Computed values

Task: estimate the r2SCAN+SOC result for W3Mo5 (space group Im-3m) (remark: doubtful: it includes the strain energy of another functional's geometry).
Answer: E_f 0.0 eV atom⁻¹

Task: estimate the DFT-r2SCAN result for Cs2TlTaSe4 (space group I-42m).
Answer: E_f -1.2 eV atom⁻¹

Task: estimate the DFT-r2SCAN result for Ba2CuZn (space group R3m, no. 160).
Answer: V/N 38 Å3/atom

Q: What does OFR2 give for Cs3RbAu2AsP (space group Pm)?
A: The hole effective mass (harmonic mean over directions) is 1.097 m0.

Q: What does DFT-r2SCAN give for CoNi3Si8 (space group Cmmm, no. 65)?
A: The dimensionless electron–phonon coupling λ_el-ph is 0.153 and the electron mean free path (EMFP) at 300 K is 33.47 nm.

Task: estimate the optB88-vdW result for Rb2K2Na4Se3S (space group I4mm, no. 107) (remark: doubtful: it includes the strain energy of another functional's geometry).
Answer: ΔH_mix relative to RbKNa2Se2 (P4mm) and RbKNa2S2 (P4mm) 4.910 meV atom⁻¹

Q: What does PBEsol+D3(BJ) give for CaMgIn4O8 (space group Pm) (remark: doubtful: it relaxed to a cell whose proportions differ from the given one's by over 8%)?
A: The E_f is -2.0 eV atom⁻¹.

Task: estimate the DFT-HSE06 result for Y3Au2In (space group P4/mmm) (-2% biaxial strain in the (100) plane).
Answer: wavenumber of the lowest-lying optical phonon at the Brillouin zone centre (negative if imaginary) 47.74 cm^-1

Task: estimate the DFT-PBEsol result for TiRuNiAl (space group F-43m, no. 216).
Answer: wavenumber of the lowest-lying optical phonon at the Brillouin zone centre (negative if imaginary) 196.7 cm^-1, dimensionless electron–phonon coupling λ_el-ph 0.294 and electron mean free path (EMFP) at 300 K 5.146 nm

Q: What does DFT-r2SCAN give for Pb3CdSe2Te2 (space group R-3m)?
A: The theoretical smallest direct gap is 1.067 eV.

Q: What does MACE-MPA-0 (machine-learned potential) give for GaSb (space group Cmc21)?
A: The V/N is 30 Å3/atom.

Task: estimate the DFT-HSE06 result for PbHg3SeTe3 (space group R3m, no. 160).
Answer: theoretical band-gap energy 0.2 eV

Task: estimate the DFT-r2SCAN result for MgRh2In (space group Fm-3m, no. 225).
Answer: DOS within ~0.2 eV of E_F 0.321 states/eV per atom, ⟨v_F⟩ 7.227 10⁵ m/s, Drude plasma energy ħω_p averaged over directions 5.588 eV and orientationally averaged ρλ figure of merit 12.57 10⁻¹⁶ Ω m²

Task: estimate the PET-OMAD-S (machine-learned potential) result for Sr5CaAg4Zn2 (space group C2/m, no. 12).
Answer: G_VRH 17.44 GPa, Hill-averaged Young's modulus 44.09 GPa, ω_max(Γ) of the simulation cell 158.5 cm^-1, ΔH_mix relative to Ca3Ag2Zn (Cmmm) and Sr3Ag2Zn (Cmmm) 6.872 meV atom⁻¹, VRH Poisson's ratio 0.264 and longitudinal sound velocity v_l (polycrystalline) 3.225 km/s

Q: What does DFT-r2SCAN give for Ru2AuAl3 (space group P4/mmm) (on the lattice of Ru2CuAl3) (remark: doubtful)?
A: The dimensionless electron–phonon coupling λ_el-ph is 0.155.

Task: estimate the CAM-B3LYP result for LuAlTa2O8 (space group Imm2, no. 44).
Answer: theoretical band-gap energy 7.6 eV

Task: estimate the DFT (LDA) result for Ca2MgNSb (space group P4/mmm, no. 123) (remark: without LO-TO splitting).
Answer: maximum zone-center phonon frequency (no LO-TO splitting) 473 cm^-1

Task: estimate the DFT-r2SCAN result for Na2BaSnCl6 (space group R3).
Answer: wavenumber of the lowest-lying optical phonon at the Brillouin zone centre (negative if imaginary) 61.97 cm^-1

Task: estimate the DFT (LDA) result for ordered AlP0.5As0.5 (space group R3m, no. 160) (under biaxial strain of +2.25% in the (0001) plane, other dimensions fixed).
Answer: theoretical band-gap energy 1.4 eV

Task: estimate the SG4 result for BaCa3Se4 (space group P4/mmm).
Answer: elastic stiffness constant C13 16.33 GPa, elastic stiffness constant C33 110.0 GPa, elastic stiffness constant C44 20.98 GPa, VRH Poisson's ratio 0.247, longitudinal sound velocity v_l (polycrystalline) 4.497 km/s and polycrystalline transverse sound velocity 2.608 km/s

Task: estimate the DFT-r2SCAN result for BaCu2InS4 (space group I-42m, no. 121) (remark: doubtful).
Answer: ab-plane electron-phonon resistivity at 300 K 121.5 μΩ-cm, e-ph resistivity at 300 K (I ∥ c) 623.8 μΩ-cm, dimensionless electron–phonon coupling λ_el-ph 0.644 and electron mean free path (EMFP) at 300 K 2.468 nm

Q: What does M06-SX give for CaZrN2 (space group R-3m) (at 12 GPa)?
A: The theoretical band-gap energy is 1.6 eV.

Q: What does DFT-r2SCAN give for InAl4AsSb4 (space group R3m, no. 160)?
A: The electron effective mass m* is 0.10 m0.

Q: What does DFT-HSE06 give for Fe8Co3Ni (space group C2/m, no. 12)?
A: The magnetic moment is 2.6 μ_B/atom.

Measurements on PtSi (MnP type, Pnma) find a density of 12.394 g/cm³ (X-ray density).
Q: What does DFT-r2SCAN give for PtSi (space group P4/nmm, no. 129)?
A: The a-axis lattice constant is 3.433 angstrom, the unit cell dimension c is 4.936 angstrom, the crystallographic density D_x is 12.74 g/cm^3 and the ⟨d_NN⟩ is 2.414 angstrom.

Task: estimate the DFT-PBEsol result for Ga7PAs5Sb (space group R3m, no. 160).
Answer: E_f -0.3 eV atom⁻¹

Q: What does DFT-PBEsol give for double perovskite Ba2ScTaO6 (space group Fm-3m, no. 225)?
A: The wavenumber of the lowest-lying optical phonon at the Brillouin zone centre (negative if imaginary) is 84.69 cm^-1, the isotropic average of the lattice thermal conductivity tensor at 300 K is 5.857 W/m·K and the average lattice thermal conductivity of the isotopically pure crystal at 300 K is 5.875 W/m·K.

Q: What does LDA+SOC give for Cd5SSe2Te2 (space group I4mm, no. 107)?
A: The V/N is 23 Å3/atom.

Q: What does PET-MAD-S 1.6 (machine-learned potential) give for TaMo2N3 (space group R32, no. 155)?
A: The E_f is -0.7 eV atom⁻¹.

Task: estimate the PET-OMat-S (machine-learned potential) result for gamma''-NbNi3 (space group I4/mmm) (+0.5% uniaxial strain along [110]).
Answer: wavenumber of the lowest-lying optical phonon at the Brillouin zone centre (negative if imaginary) 172.6 cm^-1

Task: estimate the DFT-PBEsol result for In2AlPSb2 (space group Cm, no. 8) (under 4 GPa).
Answer: V/N 27 Å3/atom

Q: What does DFT-PBEsol give for BaRhCoP2 (space group I-4m2, no. 119)?
A: The wavenumber of the lowest-lying optical phonon at the Brillouin zone centre (negative if imaginary) is 92.20 cm^-1.